Calculated properties

Calculations on Mg30NiVO32 (P4/mmm) with r2SCAN+U yield a 1D u_rms(Mg) at 0 K of 0.047 angstrom, a 1D u_rms(Ni) at 0 K of 0.037 angstrom, a 1D u_rms(V) at 0 K of 0.036 angstrom and a 1D u_rms(O) at 0 K of 0.051 angstrom. With r2SCAN, we obtain for Lu6Ge4O17 (No. 13) a 1D u_rms(Lu) at 0 K of 0.030 angstrom, a 1D u_rms(Ge) at 0 K of 0.034 angstrom and a 1D u_rms(O) at 0 K of 0.057 angstrom. With r2SCAN, we obtain for Ba2BiCmO6 (No. 14) a 1D u_rms(Ba) at 0 K of 0.039 angstrom, a 1D u_rms(Bi) at 0 K of 0.026 angstrom, a per-axis r.m.s. atomic displacement of Cm at T = 0 K of 0.027 angstrom and a 1D u_rms(O) at 0 K of 0.067 angstrom. With r2SCAN+U, we obtain for Ba2CoSi2O7 (C2/c) a 1D u_rms(Ba) at 0 K of 0.037 angstrom, a 1D u_rms(Co) at 0 K of 0.043 angstrom, a 1D u_rms(Si) at 0 K of 0.043 angstrom and a 1D u_rms(O) at 0 K of 0.060 angstrom.